{"formula": "tetragonal CaCu6Si2", "sg": "P4/mmm", "xc": "DFT (r2SCAN)", "remark": "metallic, and in good metals electrons carry most of the heat", "Pugh ratio (K/G)": 2.16, "speed of longitudinal sound waves [km s⁻¹]": 5.52, "sound velocity vT (shear mode) [km s⁻¹]": 2.95, "mean acoustic wave velocity [km s⁻¹]": 3.30, "Debye temperature θD [K]": 407, "minimum lattice contribution to the thermal conductivity [W m⁻¹ K⁻¹]": 1.1}
{"formula": "Ca2In6Sn", "sg": "P-3m1", "xc": "DFT (r2SCAN)", "Ca 3d partial density of states at the Fermi level per eV per Ca atom": 0.32, "In 5s partial density of states at the Fermi level per eV per In atom": 0.078, "In 5p partial density of states at the Fermi level per eV per In atom": 0.30, "Sn 5s partial density of states at the Fermi level per eV per Sn atom": 0.16, "Sn 5p partial density of states at the Fermi level per eV per Sn atom": 0.19}
{"formula": "cubic Ti4Ru7Sb6", "sg": "Im-3m", "xc": "DFT (r2SCAN)", "interband imaginary permittivity ε″ at 3 eV": 19, "interband imaginary permittivity ε″ at 5 eV": 8.1}
{"formula": "orthorhombic Pd2AuAl2", "sg": "Cmc21", "xc": "DFT (r2SCAN)", "Pd 4d orbital occupancy per atom": 9.4, "Pd 4d-band center vs. EF (occupied states) [eV]": -3.55, "Au 5d orbital occupancy per atom": 9.6, "Au 5d-band center vs. EF (occupied states) [eV]": -5.60, "Al 3p orbital occupancy per atom": 2.2, "Al 3p-band center vs. EF (occupied states) [eV]": -4.12}
{"formula": "triclinic MgTi5S10", "sg": "P-1", "xc": "DFT (r2SCAN)", "remark": "metallic, and in good metals electrons carry most of the heat", "Pugh ratio (K/G)": 1.49, "speed of longitudinal sound waves [km s⁻¹]": 5.54, "sound velocity vT (shear mode) [km s⁻¹]": 3.30, "mean acoustic wave velocity [km s⁻¹]": 3.65, "Debye temperature θD [K]": 404, "minimum lattice contribution to the thermal conductivity [W m⁻¹ K⁻¹]": 0.93}
{"formula": "tetragonal LaCu2ZnGa", "sg": "I-4m2", "xc": "DFT (r2SCAN)", "absolute value of eQV_zz/h at the copper nucleus [MHz]": 11.6, "frequency of the uppermost Cu NQR line [MHz]": 6.06, "Zn-site Vzz [×10²¹ V/m²]": 0.36, "zinc electric field gradient (EFG) asymmetry parameter": 0.00, "absolute value of eQV_zz/h at the zinc nucleus [MHz]": 1.06, "frequency of the uppermost Zn NQR line [MHz]": 0.319}
{"formula": "orthorhombic Tl2Fe3S4", "sg": "Ibam", "xc": "DFT (r2SCAN)", "elastic stiffness C44 [GPa]": 18.1, "elastic stiffness C55 [GPa]": 15.0, "elastic stiffness C66 [GPa]": 23.1}
{"formula": "monoclinic KTlTe5", "sg": "Cm", "xc": "r2SCAN+rVV10", "average Bader charge of K [e]": 0.81, "average Bader charge of Tl [e]": 0.49, "average Bader charge of Te [e]": -0.26}
{"formula": "rhombohedral Sr2CaPd7B2", "sg": "R-3m", "xc": "DFT (r2SCAN)", "average Bader charge of Sr [e]": 1.31, "average Bader charge of Ca [e]": 1.42, "average Bader charge of Pd [e]": -0.61, "average Bader charge of B [e]": 0.12}
{"formula": "orthorhombic Ti3Ta2Rh", "sg": "Cmmm", "xc": "DFT (r2SCAN)", "Ti 3d orbital occupancy per atom": 2.9, "Ti 3d-band center vs. EF (occupied states) [eV]": -1.58, "Ta 5d orbital occupancy per atom": 4.2, "Ta 5d-band center vs. EF (occupied states) [eV]": -1.63, "Rh 4d orbital occupancy per atom": 8.3, "Rh 4d-band center vs. EF (occupied states) [eV]": -3.21}
{"formula": "BiBrCl4", "sg": "C2/c", "xc": "r2SCAN+rVV10", "mdh* [m_e]": 8.1, "effective density of states at the valence band edge at 300 K [per cm³]": 5.7e+20, "energy separation between the two highest valence bands [eV]": 0.12}
{"formula": "monoclinic CsKFe2S4", "sg": "C2", "xc": "r2SCAN+rVV10", "effective density of states at the valence band edge at 300 K [per cm³]": 4e+19, "spacing between the uppermost valence band and the next one of like spin [eV]": 0.13, "depth of the opposite-spin valence-band top below the VBM [eV]": 0.06}